Computed values

r2SCAN meta-GGA predicts that NbMoCr3C2 [Cm] has an average bond length from Mo to its 2 closest atoms of 2.276 Å and an average bond length from Nb to its 2 closest atoms of 2.341 Å.